Computed values

| compound | symmetry | theory | result |
|---|---|---|---|
| Al<sub>3</sub>CsP<sub>6</sub>O<sub>20</sub> | Aea2 | DFT (r2SCAN) | V<sub>zz</sub> at the Cs nucleus 4.58 ×10²¹ V/m²; asymmetry parameter η of the Cs EFG tensor 0.48; magnitude of e²qQ/h at the Cs site 0.380 MHz; highest zero-field quadrupole resonance frequency of the Cs nuclei 0.079 MHz |
| Pt2AgGa2 | P4/mbm | DFT (r2SCAN) | V<sub>zz</sub> at the Ag nucleus 8.14 ×10²¹ V/m²; asymmetry parameter η of the Ag EFG tensor 0.00; V<sub>zz</sub> at the Ga nucleus -6.60 ×10²¹ V/m²; asymmetry parameter η of the Ga EFG tensor 0.63; magnitude of e²qQ/h at the Ga site 27.3 MHz; highest zero-field quadrupole resonance frequency of the Ga nuclei 14.5 MHz |
| KLi2VO4 | I-42m | DFT (r2SCAN) | V<sub>zz</sub> at the K nucleus 0.24 ×10²¹ V/m²; asymmetry parameter η of the K EFG tensor 0.00; magnitude of e²qQ/h at the K site 0.346 MHz; highest zero-field quadrupole resonance frequency of the K nuclei 0.173 MHz; V<sub>zz</sub> at the Li nucleus 0.25 ×10²¹ V/m²; asymmetry parameter η of the Li EFG tensor 0.00 |
| Au<sub>3</sub>Sm<sub>3</sub>Sb<sub>4</sub> | I-43d | r²SCAN+rVV10 | V<sub>zz</sub> at the Sb nucleus -23.6 ×10²¹ V/m²; asymmetry parameter η of the Sb EFG tensor 0.00; magnitude of e²qQ/h at the Sb site 310 MHz; highest zero-field quadrupole resonance frequency of the Sb nuclei 93.1 MHz |